Simulation summary

At the PW91 level, Li2AuGa (F-43m) shows a N(E) within ~0.2 eV of E_F of 0.304 states/eV per atom and a ⟨v_F⟩ of 10.12 10⁵ m/s.

At the MACE-MPA-0 (machine-learned potential) level, platinum digermanide (PtGe2) (Cmce, orthorhombic) (remark: without LO-TO splitting) shows a maximum zone-center phonon frequency (no LO-TO splitting) of 214 cm-1.

According to DFT (PBE), a nanosheet of ordered InSe0.5S0.5 (strained +1% along both in-plane axes) has a minimum optical phonon frequency ω_min at the Γ point (imaginary modes negative) of 39.75 cm-1.

According to optB88-vdW, YTaIBr7 (P1, triclinic) has a CBM effective mass of 1.48 m_e.